First-principles data

Tl₂GeSe₃ [P-1], (001)-plane biaxial strain: +1.5%, cell clamped out of plane by PBEsol → electron effective mass m* 0.35 mₑ
C₁₈H₁₂N₄ [P-1], external pressure of 1 GPa by PBEsol+D3 (remark: doubtful) → directional harmonic mean hole mass ⟨1/mh*⟩⁻¹ 0.653 mₑ
C₂₀H₈O₂ [P2₁/c] by rVV10 → volume per atom 9.5 A^3/atom
NbCo₄Pt [F-43m], (001) biaxial strain, ε = +3% by HSE06 → calculated energy gap 0.00 eV